First-principles data

According to LAK ΔSCF on r2SCAN geometries, an O atom (bonded to 3 Hf at 2.09 to 2.16 Å and 1 Ti at 2.32 Å; bonded to the added Ti; 4.3 Å into the monoclinic HfO2(010) from the electrode's outer plane) at Ti on Hf's site (3.2 Å into the monoclinic HfO2(010) from the electrode's outer plane) in a stack of monoclinic HfO2(010) between Mo(110) electrodes with 5.6 more O per nm² (remark: atoms' shifts narrowly missed their lab check; one small model of the interface; the oxide's binding energies are probably too high) has an O 1s XPS peak position in binding energy (E_F = 0, calibrated to one measured peak) of 530.81 eV. According to DFT-HSE06, a C_{B} center in c-boron nitride (N↑ − N↓ equivalent to 0 μB at q = +1 and 1 μB at q = 0) (remark: one charge is never the lowest (negative U); such energies were too low in their lab check) has a vertical excitation energy from the defect level to the CBM, initial charge state 0 of 2.59 eV and a vertical emission energy for radiative capture of a hole by the defect in charge state 0 of 3.20 eV. At the r2SCAN+rVV10 level, polar o-ZrO2 with 6.25% of the cations replaced by Nd and 1.56% of the O sites left vacant as compensation ((111) film, 0% biaxial strain, Zr30Nd2O63 SQS cell, homogeneous polarization switching via Pbcm with O crossing the cation planes) shows an average anion displacement relative to the cations of 0.711 Å and an effective charge per anion over the polarization reversal path of -2.02 e. According to HISS + transition-state theory with a kT/h prefactor, oxygen vacancy (V_O) in the vicinity of the HfO2/Si(001) interface (1.1 Å into the amorphous HfO2 from interface 1, the upper (001) face of Si against HfO2, total charge +2, reaction: H in the O vacancy + H on a nearby anion → the vacancy + H2) (remark: one path at one site in one model; not checked against measurements) has a log₁₀ of the forward reaction rate (s⁻¹) including zero-point energy at 125 °C of -25.1 and a log₁₀ of the forward reaction rate (s⁻¹) including zero-point energy at 400 °C of -9.3. According to DFT-HSE06, a Si_{Ga}-V_{Ga} pair in zinc-blende gallium monoarsenide (charge -1, spin 1/2, about C1 symmetry, nucleus: Si with 4 As at 2.35 to 2.41 Å, part of the defect, 4.67 Å from the atom with the most spin) (remark: the isotropic part lacks core polarization) has a ²⁹Si Fermi contact term of 2.84 MHz and an A_dip(²⁹Si) (A∥ = A_iso + 2A_dip) of 0.16 MHz. According to ωB97M-V/SMD//B3LYP-D4, the third intermediate in the aqueous cleavage of the Si-N bond of SiF3-N(SiH3)2 (a cluster model of silicon nitride) by F⁻ (6 further explicit waters, etchant at 1 mol/L, associative path; at this point: adduct) has a Wiberg bond index of the Si–N bond to the leaving group of 0.38, an IAO net charge q(Si) of the central atom of 1.95 e, an IAO charge on the leaving N of -1.10 e and a Wiberg bond order of the new Si–O bond of 0.58. At the r2SCAN+rVV10 level, Hf0.5Zr0.5O2:(Si,Ce) in the polar Pca2₁ phase, on 3.12% and 3.12% of cation sites respectively (zero stress, single Hf15Zr15SiCeO64 SQS, lowest-energy unconstrained switching path found, 32 f.u. reversed) shows a transition-state volume per cation of 33.77 Å^3 and a theoretical band-gap energy (at the transition state) of 2.49 eV. According to PBE0-D3(BJ) on r2SCAN+rVV10 geometries, the reaction Si-N + HCl → Si-Cl + H-N of one molecule with one Si-N bond in amorphous Hf2Si2O5N2 (at one 1.75 Å bond picked for a low transition state, with the attacked Si bonded to 2 O and 2 N, and the leaving N to 3 Si at angles of 110° and 120° to the bond) (remark: barely checked against measurements; a learned potential made the glass; other bonds change too; probably about 0.2 eV too low, to judge by coupled cluster on molecules; the search is unsure in glasses with a metal; includes the molecule's move from another atom, where it may react more easily; the attacked bond doesn't fully break; a higher saddle may lie on the way) has a barrier height from the molecule's lowest-energy configuration adjacent to the bond of 0.52 eV. According to r2SCAN+rVV10, cation-anion co-doped ZrO2 (Y on 6.25% of metal sites, Cl on 3.12% of anion sites) in the antipolar orthorhombic Pbca phase (no applied stress, one SQS realization with cell contents Zr30Y2O62Cl2) has a volume per cation of 34.56 Å^3. At the r2SCAN+rVV10 level, a loss peak (mostly the antisymmetric C-H stretch of CH3 bonded to C) in the infrared difference spectrum (after less before, reacting groups only, field normal to the surface, 20 cm-1 line width) of the step Et* + H* → C2H6 (earlier: C2H6 dissociates at a bond to H) on bare (111)-oriented Ir (in-plane cell area of 1.0 nm²) (remark: not checked against measurements; the product may have lower forms) shows a per-cell reduction in infrared intensity I_IR, from peak height as a single-line equivalent of 17 km/mol. According to PBEsol ΔSCF on r2SCAN+rVV10 geometries, a surface Hf atom (bonded to 6 O, and to O of the adsorbate; 1.1 Å below the adsorbate-free surface's top heavy atom) beside intact adsorbed N2O on bare monoclinic HfO2(001) (coverage 0.95 per nm²) (remark: its lab check passed, but had no case like this; the surface is metastable, as it has a lower form; its calibration, in a metal, may not carry over; less sure for a transition metal in a compound) has a Hf 4f7/2 binding energy (referenced to the vacuum level of the adsorbate-free surface, calibrated to one measured line) of 21.93 eV. At the ωB97M-V/SMD//B3LYP-D4 level, the aqueous cleavage of the Si-Sb bond of SiH2(OH)-SbH2 (a cluster model of antimony-doped silicon) by water (helped by H3PO4) (3 further explicit waters, etchant at 1 mol/L, direct path with no adduct) (remark: this method missed its lab check) shows an overall free-energy barrier ΔG‡ (25 °C, largest climb from the reactants or any earlier minimum) of 76.0 kJ/mol, a log10 of the per-bond transition state theory rate in s⁻¹ at 25 °C in 1 M etchant of -0.5 and a log_10 of the second-order transition-state theory rate constant per bond in M⁻¹ s⁻¹ (25 °C, dilute limit) of -0.5. According to RPBE//r2SCAN+rVV10, GaN(10-10) with Ga–F and N–H capping, one per top atom, after 1.0 N per nm² have each given way to 3 F (surface area of 0.99 nm² per cell) (remark: a rebuilt layer, which a real surface needn't reach) has a vacuum-level shift ΔE_vac from the unmodified surface, with the slab-interior potential as reference of 0.33 eV. At the DFT-HSE06 level, an O vacancy with added 2 F near the interface of SiO2 on Si0.5Ge0.5(001) strained to Si (0.3 Å from interface 1 on the Si0.5Ge0.5 side) (remark: one site in one model) shows a net spin polarization N↑ − N↓ in charge state +1 of 1 μ_B and a peak single-atom spin from Hirshfeld population analysis, on Ge, in the +1 charge state of 0.50 μ_B. According to ωB97M-V/C-PCM//B3LYP-D4, the Si–N bond-breaking reaction of Si(NH2)2(OH)-NH2 (a cluster representing silicon nitride) with F⁻ and NH4⁺ in water (1 M pre-complexed etchant, +3 explicit H2O, associative route) (remark: this method missed its lab check) has a reactant-complex free energy at 25 °C, referenced to the free reactants of 14.1 kJ/mol, a Gibbs energy of activation Δ‡G for TS1 measured from the isolated reactants (formation of the Si-F bond, 25 °C) of 39.9 kJ/mol, a G_rel of the intermediate (adduct, 25 °C, separated reactants as reference) of -16.4 kJ/mol, a ΔG(isolated reactants → transition state 2) for cleavage of the Si–N bond at 25 °C of -2.4 kJ/mol and a Gibbs energy ΔG of the post-reactive complex relative to the reactants at infinite separation (25 °C) of -60.7 kJ/mol. At the ωB97M-V//r2SCAN+rVV10 level, the ligand transfer F* + SiCl3(CH3) → Cl* + SiFCl2(CH3), which hands Cl to a top Al atom (originally bonded to 5 F) on α-AlF3(01-12) at its fivefold-coordinated site (surface area of 1.92 nm² per cell) (remark: r2SCAN+rVV10 missed its lab check on barriers) shows an E(TS) − E(adsorbed state) of 0.29 eV, an apparent activation barrier relative to the separated reactants of -0.55 eV and a reverse activation energy from the adsorbed products of 0.28 eV. According to r2SCAN+rVV10//rev-vdW-DF2, the reaction MoH2Cp2* → MoHCp2* + H* on Mo/Si-terminated tetragonal MoSi2(110) (remark: this method puts whole depositions too far uphill) has a ΔE of reaction with adsorbates at infinite separation of 0.35 eV. According to DFT-r2SCAN, Cu at the Σ3 (112)[1-10] symmetric tilt grain boundary in fcc Al (1.28 solute atoms per nm²) (remark: this method missed its lab check) has an impurity segregation energy at its preferred segregation site, relative to its preferred site in bulk aluminum (negative if bound) of -0.24 eV. At the HSE06 ΔSCF on r2SCAN+rVV10 geometries level, a surface Zr atom (bonded to 6 O, and to I of the adsorbate; 1.5 Å below the adsorbate-free surface's top heavy atom; one of 2 alike) beside intact adsorbed HfI4 on ZrO2(-111) (monoclinic, hydroxylated, bridging OH at 4.5 nm⁻²) (surface coverage 0.75 nm⁻²) (remark: its lab check passed, but had no case like this; a bond of the surface opens; less sure for a transition metal in a compound) shows a XPS chemical shift of Zr 3d5/2 from the substrate component of 0.09 eV. According to HSE06 on r2SCAN geometries, an O atom (bonded to 3 Ga; 3.74 Å from the defect) at an O vacancy (charge 0; the missing O was bonded to 3 In and 1 Ga; nearest metals Ga at 1.6 Å, In at 1.8 Å, In at 2.6 Å, In at 2.7 Å and Ga at 3.2 Å) in amorphous In-Ga-Zn-O (In:Ga:Zn = 1:4:1) (remark: such values missed their lab check; a learned potential made the glass) has an oxygen-17 quadrupolar coupling C_Q of 4.22 MHz. At the DFT-r2SCAN level, vacancy-assisted Ir migration in nickel disilicide (Fm-3m) (replacing nickel, with a nickel-site vacancy as its partner) (remark: not checked against measurements) shows a solute–vacancy binding energy (positive = attractive) of 0.00 eV. At the DFT-HSE06 level, an O vacancy near the interface of Si2N2O on Si(001) (4.0 Å into the amorphous Si2N2O from interface 1, at a site bonded to 2 Si) (remark: one site in one model; a metastable level; this method missed its lab check) shows a +2/+1 trap level above the silicon valence band edge of 0.28 eV, a distance of the (+2/+1) trap level below E_C of Si of 0.85 eV, an E(+2/+1) − E_V, with E_V of amorphous Si2N2O of 1.92 eV and a trap level (+2/+1) below E_C of a-Si2N2O of 3.09 eV. According to DFT-r2SCAN, a Ga atom (bonded to 4 O; 3.96 Å from the defect) at interstitial H (charge +1; as a hydroxyl; nearest metals Zn at 2.2 Å, Zn at 2.4 Å, In at 2.6 Å, Zn at 2.6 Å and Ga at 2.9 Å) in amorphous In-Ga-Zn oxide (In:Ga:Zn = 1:3:2) (remark: not checked against measurements; a learned potential made the glass; without the cell's charged background, about 0.2 eV higher per unit of positive charge; with the core hole its sign may differ) has an initial-state Ga 1s core-level shift (CLS) from the mean Ga binding energy in the defect-free film of 0.24 eV and a Ga 1s BE shift (initial state only, same atom, defective minus pristine) of 0.11 eV. According to r2SCAN+rVV10, (001)-oriented polar orthorhombic Hf0.5Zr0.5O2 (space group Pca2_1) between short-circuited titanium-terminated TiN(111) electrodes (8 cation planes thick, ordered alloy, rock-salt TiN strained to fit the film, abrupt single-domain model, polarization counted from cubic fluorite, polarized from bottom to top, with one added O atom between cation planes 1 and 2 from the bottom, one per 79 Å², neutral cell, planes counted from the interface that the polarization points away from) (remark: not checked against measurements; the film became distorted at an interface) has a mean Bader charge per cation in cation plane 1 of 2.30 e, a mean Bader charge per cation in cation plane 2 of 2.66 e, a mean Bader charge per cation in cation plane 3 of 2.68 e, a mean Bader charge per cation in cation plane 4 of 2.67 e, a mean Bader charge per cation in cation plane 5 of 2.67 e and a mean Bader charge per cation in cation plane 6 of 2.65 e.